{"compound": "CoRh", "space_group": "Amm2, no. 38", "method": "DFT-r2SCAN", "total density of states (TDOS) at E_F [states/eV per atom]": 0.920, "spin polarization near the Fermi level [%]": -41.04, "maximum local spin moment [μ_B]": 2.152}